DFT results

## ZrPdPtZn [I-4m2]
r2SCAN results
field gradient Vzz (Zr): -0.28 ×10²¹ V/m²
field gradient's asymmetry (Zr): 0.00
quadrupole coupling size (Zr): 1.19 MHz
highest NQR line (Zr): 0.357 MHz
field gradient Vzz (Pd): -2.19 ×10²¹ V/m²
field gradient's asymmetry (Pd): 0.00

## LiBaNpSe₃ [#63]
r2SCAN+rVV10 results
field gradient Vzz (Li): -0.042 ×10²¹ V/m²
field gradient's asymmetry (Li): 0.02
quadrupole coupling size (Li): 0.040 MHz
highest NQR line (Li): 0.020 MHz
field gradient Vzz (Ba): -2.44 ×10²¹ V/m²
field gradient's asymmetry (Ba): 0.75